First-principles data

1. H|Ge1Si1|H at +2.5% strain with 15×10¹² electrons per cm²: LDA (rigid bands) electric-field-induced band gap shift 5 meV